Relaxed structures from a DFT study of TaCl5 adsorbed on Si-terminated TaSi2(10-12) precovered with 3.9 N(CH3)2 per nm²

They can include metastable forms and reference structures, such as a clean host or a free molecule. Learned potentials proposed many of the starting structures, and made any amorphous part.

A slab (C12Cl5H36N6Si60Ta28, net moment 0.3 μB), relaxed in rev-vdW-DF2 with the first 45 atoms held:
147
Lattice="14.3049 0 0 -4.6427 10.6756 0 0 0 27.5" pbc="T T F"
Si 10.787 1.638 6
Si 6.519 2.264 6.038
Si -0.298 5.197 6
Si 9.74 5.822 6.038
Si 2.923 8.755 6
Si -1.344 9.381 6.038
Si 13.721 0.529 6.488
Si 2.636 4.087 6.488
Si 5.857 7.646 6.488
Ta 8.317 0.564 6.88
Si 4.068 1.101 6.86
Ta 11.538 4.123 6.88
Si 7.289 4.66 6.86
Ta 0.454 7.681 6.88
Si 10.509 8.218 6.86
Ta 0.257 3.004 7.31
Ta 3.478 6.563 7.31
Ta 6.698 10.121 7.31
Ta 1.67 0.107 7.74
Ta 4.891 3.665 7.74
Ta 8.112 7.224 7.74
Si 9.069 3.049 7.759
Si -2.015 6.607 7.759
Si 1.205 10.166 7.759
Si 12.182 1.921 8.132
Si 1.098 5.48 8.132
Si 4.319 9.038 8.132
Si 6.761 2.045 8.581
Si 2.493 2.671 8.62
Si 9.981 5.604 8.581
Si 5.714 6.229 8.62
Si -1.103 9.162 8.581
Si 8.935 9.788 8.62
Si 9.695 0.936 9.069
Si -1.389 4.494 9.069
Si 1.831 8.053 9.069
Si 0.042 1.508 9.442
Si 3.263 5.067 9.442
Si 6.483 8.625 9.442
Ta 4.291 0.971 9.461
Ta 7.512 4.53 9.461
Ta 10.733 8.088 9.461
Ta 10.536 3.411 9.891
Ta -0.548 6.97 9.891
Ta 2.672 10.528 9.891
Ta 11.963 0.513 10.283
Si 5.049 3.449 10.342
Ta 0.854 4.073 10.268
Si 8.27 6.998 10.333
Ta 4.087 7.622 10.268
Si -2.804 10.569 10.332
Si 8.167 2.325 10.694
Si 11.384 5.893 10.694
Si 0.301 9.446 10.687
Si 12.766 3.077 11.149
Si 2.668 2.45 11.239
Si 5.902 5.998 11.24
Si 1.714 6.636 11.153
Si 4.927 10.202 11.157
Si 9.111 9.555 11.3
Si 8.899 4.907 11.72
Si 5.629 1.375 11.753
Si -2.238 8.487 11.796
Ta 0.257 1.429 12.02
Ta 3.483 4.937 12.014
Ta 6.69 8.527 12.015
Si -0.661 5.388 12.11
Si 10.386 1.891 12.159
Si 2.55 8.958 12.175
Ta 3.327 0.238 12.43
Ta 6.523 3.794 12.491
Ta 9.785 7.335 12.456
Ta 7.924 0.828 12.755
Ta 11.171 4.399 12.845
Ta 0.071 7.965 12.755
Si 12.17 0.381 12.898
Si 1.136 3.85 12.878
Si 4.331 7.348 12.88
Si 7.378 6.272 13.171
Si -3.723 9.919 13.22
Si 4.21 2.742 13.373
Si 8.806 3.174 13.506
Si -2.087 6.678 13.528
Si 1.008 10.277 13.536
Si -1.17 2.947 13.79
Si 1.641 6.157 13.796
Si 4.884 9.694 13.774
N 9.993 8.739 14.515
N 5.587 3.3 14.58
H 7.883 9.064 14.577
N 9.922 3.772 14.827
H 4.652 5.205 14.84
H 6.536 1.435 15.016
H 10.59 1.759 15.089
H 9.147 5.73 15.093
H -2.266 8.595 15.169
H 6.088 7.506 15.315
C 8.728 8.93 15.257
C 5.303 4.508 15.383
H 0.318 1.16 15.484
C 6.252 2.374 15.515
N -0.831 2.918 15.501
N 1.806 5.953 15.52
N 4.977 9.289 15.474
H 2.541 3.975 15.571
H 6.255 5.023 15.602
C -3.286 8.525 15.57
C 10.27 2.616 15.696
C 9.489 4.882 15.7
H -1.886 4.711 15.811
H 1.165 7.943 15.822
H 7.166 2.846 15.916
H 8.547 8.03 15.868
H 8.789 9.801 15.933
H 8.407 0.259 15.97
H 10.885 7.535 16.037
C 5.578 8.115 16.075
C -0.113 1.875 16.201
H 9.387 2.323 16.289
H 4.831 4.219 16.335
C 2.261 4.792 16.253
H 10.337 5.211 16.324
H 5.588 2.126 16.36
H 11.072 2.885 16.388
C -1.204 4.037 16.35
H 8.671 4.561 16.372
C 1.5 7.072 16.402
H -3.406 9.295 16.351
Cl 3.194 0.854 16.521
C 4.296 10.109 16.463
H -0.326 4.634 16.645
H 4.808 7.487 16.564
H 0.715 2.283 16.804
H 13.524 1.326 16.895
H 1.477 4.416 16.934
H 3.126 5.043 16.89
H 6.315 8.399 16.851
H 2.394 7.364 16.986
H 3.554 9.514 17.021
H 0.705 6.808 17.122
H 5.012 10.529 17.196
H 12.613 3.693 17.283
Cl 1.115 10.289 18.124
Ta -1.192 10.483 18.546
Cl -1.378 8.195 18.634
Cl -3.505 10.671 18.947
Cl 3.886 1.046 20.416
